Simulation summary

TiTe3 in P4/mmm, +1% biaxial strain in the (110) plane
functional: GGA-PBEsol
average volume per atom: 27.9 Å³/atom

orthorhombic IrNiZr$_2$ in Amm2
functional: GGA-PBEsol
average volume per atom: 17.2 Å³/atom